Computed values

| Crystal | Case | Method | Remark | Initial-state oxygen 1s core-electron binding energy minus its mean value in the film without defects [eV] | Initial-state O 1s core-level binding energy shift relative to the same atom in the defect-free structure [eV] |
|---|---|---|---|---|---|
| amorphous In-Ga-Zn-O (In:Ga:Zn = 1:1:4) | O atom (bonded to 2 In and 2 Zn; 2.76 Å from the defect) at interstitial H (charge +1; as a hydroxyl; nearest metals Ga at 2.5 Å, Zn at 2.5 Å, Zn at 2.6 Å, Zn at 2.7 Å and In at 2.8 Å) | r2SCAN meta-GGA | not checked against measurements; a learned potential made the glass; without the cell's charged background, about 0.2 eV higher per unit of positive charge; with the core hole its sign may differ | 0.03 | 0.07 |
| low-density amorphous structure of InGaZnO4 at 5.24 grams per cubic centimetre | O atom (bonded to 2 In and 1 Zn; 3.50 Å from the defect) at an O vacancy holding two H (charge 0; as two H on metals; the missing O was bonded to 2 In and 2 Zn; nearest metals In at 1.9 Å, In at 2.2 Å, Zn at 2.3 Å, Zn at 2.3 Å and Ga at 3.4 Å) | r2SCAN meta-GGA | not checked against measurements; a learned potential made the glass; with the core hole its sign may differ | -0.45 | 0.06 |
| amorphous ternary oxide containing indium and gallium in a mole ratio of 1 to 2 | O atom (bonded to 2 In and 1 Ga; to 2 In and 2 Ga without the defect; 1.59 Å from the defect) at interstitial H (charge +1; as a hydroxyl; nearest metals Ga at 2.4 Å, Ga at 2.5 Å, In at 2.6 Å, In at 2.9 Å and In at 3.1 Å) | r2SCAN meta-GGA | not checked against measurements; a learned potential made the glass; without the cell's charged background, about 0.2 eV higher per unit of positive charge; with the core hole its sign may differ | -0.02 | -0.42 |
| amorphous In-Ga oxide (In:Ga = 3:1) | O atom (bonded to 2 In and 1 Ga; 3.86 Å from the defect) at an O vacancy holding two H (charge 0; as two H on metals; the missing O was bonded to 1 In and 2 Ga; nearest metals Ga at 1.8 Å, In at 2.2 Å, Ga at 2.5 Å, Ga at 2.9 Å and Ga at 3.5 Å) | r2SCAN meta-GGA | not checked against measurements; a learned potential made the glass; with the core hole its sign may differ | 0.07 | 0.02 |